Computed values

3C-gallium monophosphide, nitrogen-sulfur pair (N_P–S_P), charge +1, atom: N with 4 Ga at 2.02 to 2.08 Å, part of the defect by HSE06 ΔSCF on r2SCAN geometries (remark: such values missed their lab check; one k-point can split like atoms by about 0.3 eV) -> N 1s core-level shift with respect to N_P in the 0 charge state 0.35 eV